First-principles data

Crystal  Space group  System  Theory  Average DOS within approximately ±0.4 eV of the Fermi level [states/eV per atom]
orthorhombic ZrNbB2  Amm2, orthorhombic  neutral zirconium-site vacancy, periodic cell with 28 atoms  HISS  0.294